| compound | case | method | remark | specific surface energy (mean of both faces, relative to the crystal and free H2O at 0 K) [J m-2] | energy with respect to the bulk monoclinic (P21/c) phase and isolated H2O at 0 K [meV per cation] | parent-crystal ΔE vs. bulk monoclinic (P21/c) [meV per cation] |
|---|---|---|---|---|---|---|
| vacuum-separated Hf0.5Zr0.5O2 (011) slab containing 12 cation planes and constructed from the non-centrosymmetric orthorhombic structure (space group Pca2_1) | P ∥ c, alternating Hf/Zr planes, 3 H2O(ads) per face and 1 H⁺ moved (P+ face → P− face) per 37 Å² | PBEsol on r2SCAN+rVV10 geometries | not checked against measurements | -0.24 | 9.1 | 55.2 |